First-principles data

r²SCAN on r²SCAN+rVV10 geometries gives a free-standing (010) slab of polar orthorhombic (Pca21) ZrO₂ with 6 cation layers (polar axis c, 2×1 cell, bare, doped with 2 Gd for Zr and 1 O vacancy per 54 Å² cell, dopants in the middle layers) (remark: not checked against measurements; the doped film is only metastable; includes a rearrangement of a face) a solution energy (taking up bixbyite Gd2O3 and giving off monoclinic ZrO2) of -0.212 eV per Gd and a magnitude of the change on doping in the vacuum-level step of 0.11 eV. PBEsol on r²SCAN+rVV10 geometries predicts that a substrate-free HfO₂ film 6 cation layers thick, cut parallel to the (101) plane of the tetragonal P42/nmc crystal (indexed on a 3.6 × 3.6 × 5.2 Å cell, with 2 H2O taken up on each face, doped with 2 Gd for Hf and 1 O vacancy per 45 Å² cell, dopants in the middle layers) (remark: not checked against measurements; the doped film is only metastable) has a solution energy (taking up bixbyite Gd2O3 and giving off monoclinic HfO2) of -0.467 eV per Gd.